DFT results

compound, space group, functional, remark, r2SCAN adsorption energy of N relative to that of O [eV]
hcp Hf, P63/mmc, r²SCAN, −0.09 eV and +0.14 eV on other faces, 0.581